| compound | system | theory | remark | result |
|---|---|---|---|---|
| CH3N(CH3)CH2CHN(CH2)CH2(ads) → CH2CHN(CH2)CH2(ads) + N(CH3)2(ads) on NiSi2(111) with Si termination | - | optB88-vdW//rev-vdW-DF2 | the same calculation in rev-vdW-DF2 missed its lab check | activation barrier relative to the adsorbed reactant 0.95 eV |
| free-standing ZrO2 slab (parent phase: monoclinic P21/c, orientation: (110), cation layers: 8) | per face and per 39 Å² cell: 3 O exchanged, each for 2 F | PBEsol on r²SCAN+rVV10 geometries | not checked against measurements | surface energy per unit area (mean of both faces, relative to the crystal and free HF and H2O at 0 K) -0.7 J m⁻²; relative energy (references: monoclinic P21/c bulk, free HF and free H2O, 0 K) -216.0 meV per cation; ΔE_rxn per O exchanged for 2 F (clean-slab reference, HF consumed, H2O formed, negative if favored) -1.677 eV; size of the vacuum-level shift from one face to the other 0.00 eV |
| clean Cu(111) surface | C atom (bonded to H and 2 C; one of 3 alike) of intact adsorbed pyridine, adsorbate coverage of 1.14 per nm² | r²SCAN ΔSCF on r²SCAN+rVV10 geometries | not checked against measurements | initial-state part of the C 1s shift (relative to C bonded to H and 2 C in gaseous pyridine, 1.39 and 1.39 Å from its heavy neighbours, after adding the adsorbate-free surface's work function) 1.65 eV |
| HCl* dissociation into Cl* and H* on C-covered Mo(110) (5.3 C atoms nm⁻²) | cell cross-section 1.12 nm^2 | rev-vdW-DF2 | the layer has a lower arrangement that the search missed; the saddle is mainly another motion than the bond's breaking | transition-state Cl–H bond length for the bond being broken 1.30 Å; absolute value of the transition-state imaginary frequency, frozen slab 114 cm-1; net Bader charge of the adsorbate at the transition state 0.02 e; ZPE difference between transition state and initial state -0.01 eV |
| clean (001) surface of anatase TiO2 | etch step CH3Cl(g) → CH3 (on 1 O) + Cl (on 1 Ti) (CH3Cl breaking its C-Cl bond), 1.28 nm^2 surface supercell | r²SCAN+rVV10 | not checked against measurements | energy of adsorption before the reaction step (negative if bound) -0.62 eV; reaction energy ΔE_r from the isolated reactants to the product -1.49 eV |
| TiN (100), bare | reaction HBpin → B(pin)* + H* (HBpin = pinacolborane), lateral cell area 1.16 nm², under 10 Pa of gas | transition-state theory on rev-vdW-DF2//r²SCAN+rVV10 | this method missed its lab check on sticking probabilities; the product can fall back, so it assumes a further step that takes 1 s; with estimated vibrations | lg(r_net / s⁻¹) per site, competing pathways excluded, T = 150 °C -8.5; lg(r_net / s⁻¹) per site, competing pathways excluded, T = 250 °C -7.5; lg(r_net / s⁻¹) per site, competing pathways excluded, T = 350 °C -8.3; lg(r_net / s⁻¹) per site, competing pathways excluded, T = 450 °C -8.9 |
| hcp Ru(0001) / Pnma Ru2Si(010) junction | bottom-to-top order, 12:2 surface-cell match, maximum strain 2.6%, 5° twist between close-packed rows of successive crystals | LAK + Landauer transport | the same calculation in r2SCAN missed its lab check on sharp joins of pure metals; an idealized interface | specific resistance 1.14 fΩ m²; electron reflection coefficient R (mean), bottom Ru side incidence 70.8 %; averaged electron reflection probability from the overlying Ru2Si side 40.9 %; conductance per area from the Landauer formula 0.4896 ×10¹⁵ S/m² |
| a-SiO2 (4.1 OH/nm²) | reaction O-H* + Mo(NMe2)4 → O-Mo(NMe2)3* + HNMe2 (Mo(NMe2)4 = tetrakis(dimethylamido)molybdenum), simulation cell cross-section 1.45 nm² | HSE06-D3(BJ)//r²SCAN+rVV10 | not checked against measurements; a structure isn't fully relaxed; one patch of a glass that a learned potential made; the slab has a lower form | final-state energy with products adsorbed, relative to reactants at infinite separation -1.68 eV; E_des of the gaseous product 0.39 eV |